First-principles data

When LiMg14Ni4MoO20 (P21/m) is calculated with r²SCAN+U, the shear modulus is 122 GPa and the Young's modulus is 296 GPa.
We ran r2SCAN on LiFeIr2 (Fm-3m) and found that its shear modulus is 105 GPa and its Young's modulus is 271 GPa.